Q: What does BEEF-vdW + harmonic transition-state theory on rescaled rev-vdW-DF2 geometries and vibrations give for near-surface Si diffusion into the Al-terminated Al3Ta(110) slab (1.4 Si atoms/nm², from its most stable site on the surface to that 2.15 to 5 Å deep) (remark: not checked against measurements; metastable, as a structure with a displaced host atom lies lower; a lower minimum on the outer side makes the barrier from there higher; the saddle leads to a state with a displaced host atom)?
A: The log₁₀(k/s⁻¹) at 200 °C is -20.3, the log₁₀(k/s⁻¹) at 300 °C is -14.7 and the log₁₀(k/s⁻¹) at 400 °C is -10.7.

Task: estimate the ωB97M-V//ωB97X-D3(BJ) result for gaseous Ni(EtCp) (name: (ethylcyclopentadienyl)nickel) (remark: not checked against measurements).
Answer: electron affinity at the fixed neutral geometry 0.51 eV

Task: estimate the PBE0-D3(BJ) result for gaseous SiMe3(hmds) (hmds: bis(trimethylsilyl)amido).
Answer: dipole moment of the molecule, μ 0.02 D, E_HOMO -6.81 eV, computed energy difference between the LUMO and the HOMO 6.50 eV, zero-point vibrational energy 897.5 kJ mol⁻¹, standard entropy S° at 298 K 630 J/(mol K) and strongest IR band position (harmonic) 945 cm^-1

Q: What does HISS give for Cu replacing Ga, plus added H, near the interface of an amorphous Al2O3 layer on amorphous InGaZnO4 (z = 1.9 Å into amorphous InGaZnO4, with z = 0 at interface 1) (remark: one site in one model; the glass itself may hold the carrier; the same calculation in HSE06 missed its lab check)?
A: The (0/-1) charge transition level above the VBM of amorphous InGaZnO4 is 3.47 eV.

Q: What does r2SCAN on r2SCAN+rVV10 geometries give for an isolated slab with 6 metal-atom layers built from bulk non-polar Pbcn HfO2 in the (100) orientation (orientation given for a 4.9 × 5.7 × 5.2 Å bulk cell, top and bottom each with 1 × (O exchanged for 2 F) per 30 Å²) (remark: not checked against measurements)?
A: The surface energy (mean of both faces, relative to the crystal and free HF and H2O at 0 K) is 0.51 J m⁻², the energy above the monoclinic bulk (space group P21/c), with HF and H2O referenced to the free molecules at 0 K is 251.6 meV per cation, the parent bulk phase energy with the monoclinic (P21/c) bulk set to zero is 92.7 meV per cation, the energy of the exchange reaction between the bare film and HF, evolving H2O, per O replaced by 2 F (negative if exothermic) is -2.970 eV and the absolute value of the vacuum-level discontinuity across the film is 0.00 eV.

Q: What does ωB97M-V//ωB97X-D3(BJ) give for gaseous Rh(C5Me5)(C2H4)⁻ (anion of: (ethylene)(pentamethylcyclopentadienyl)rhodium)?
A: The 2S+1 (ground state) is 2.

Q: What does RPBE//PBE0-D3(BJ) give for the gas-phase reaction Co(iPr-amd)2 → Co(iPr-amd)(CH3) + CH3CH(CH3)NC(CH3)NCHCH3 (iPr-amd: N,N'-diisopropylacetamidinate) (remark: the same calculation in ωB97M-V missed its lab check on main-group barriers)?
A: The activation enthalpy at 298 K (one step) is 214.3 kJ mol⁻¹.

Q: What does r2SCAN with spin–orbit coupling give for AlTaNi2 (space group Fm-3m) (geometry optimized at the r²SCAN level) (remark: the lattice has imaginary phonons at 295 K in one or more functionals)?
A: The specific Sharvin conductance, (001) plane is 0.587 ×10¹⁵ S/m², the specific Sharvin conductance, (110) plane is 0.622 ×10¹⁵ S/m² and the specific Sharvin conductance, (111) plane is 0.654 ×10¹⁵ S/m².

Q: What does ωB97M-V//ωB97X-D3(BJ) give for the gas-phase dissociative electron attachment e⁻ + AlCl(OSiMe3) → AlCl⁻ + OSiMe3 (remark: not checked against measurements)?
A: The Eth (thermochemical, 0 K) is 3.46 eV.

Task: estimate the DFT (r2SCAN) result for (H2)_i in amorphous In–Ga–Zn–O (In:Ga:Zn = 5:1:3) (average over sites adjacent to voids) (remark: a learned potential made the glass; not checked against measurements).
Answer: minimum activation energy for one-step splitting of H2 into one metal-bonded H and one OH group at charge 0 0.42 eV and lowest single-hop diffusion barrier for H2 (q = 0) 1.23 eV

Task: estimate the r2SCAN-D4//ωB97X-D3(BJ) result for the gas-phase silylation reaction GeH4 + SiH4 → GeH3SiH3 + H2 (remark: not checked against measurements).
Answer: enthalpy of the singlet transition state relative to the separated reactants at 298 K 266.6 kJ mol⁻¹

Task: estimate the rev-vdW-DF2//r2SCAN+rVV10 result for the reaction MoO2Cl2 → MoOCl2* + O* at a full inhibitor layer of methanethiol (bound by MeSH → CH3S* + ½ H2; 7.8 per nm²), less one molecule per cell, on clean (110) facet of Mo (cell footprint 1.54 nm²) (remark: not checked against measurements; the inhibitors move aside, over an unknown barrier).
Answer: energy of the adsorbed products relative to the separated reactants -2.42 eV